When orthorhombic BaSrAl2F10 [Imm2] is calculated with GGA-PBEsol (remark: doubtful: it relaxed to a cell whose proportions differ from the given one's by over 8%), the directionally averaged hole effective mass (harmonic mean) is 7.242 mₑ.
When alpha-nickel molybdate is calculated with GGA-PBEsol (remark: doubtful), the directionally averaged hole effective mass (harmonic mean) is 3.462 mₑ.
We ran vdW-DF3-opt1 on orthorhombic CI2Se4 [Pna21] (under an applied pressure of 4 GPa) and found that its directionally averaged hole effective mass (harmonic mean) is 1.552 mₑ.
When tetragonal Cs2NiBrCl5 [I4mm] (ε_biax = -1.2% in the (001) plane) is calculated with MS0 (remark: doubtful), the directionally averaged hole effective mass (harmonic mean) is 2.052 mₑ.
When Lu2OS2 [P21/c] (at 5 GPa) is calculated with r²SCAN, the directionally averaged hole effective mass (harmonic mean) is 0.727 mₑ.
We ran GGA-PBEsol on orthorhombic Ta2MoO8 [Cmm2] and found that its directionally averaged hole effective mass (harmonic mean) is 2.396 mₑ.
We ran r²SCAN+D3(BJ) on C12H12N2Se2 [P-1] (at 3 GPa) (remark: doubtful) and found that its directionally averaged hole effective mass (harmonic mean) is 1.439 mₑ.
When triclinic C4H12I6O4Ta2 [P-1] is calculated with rVV10, the directionally averaged hole effective mass (harmonic mean) is 1.976 mₑ, the Hill shear modulus is 4.01 GPa, the VRH Young's modulus is 10.85 GPa and the ν_VRH is 0.351.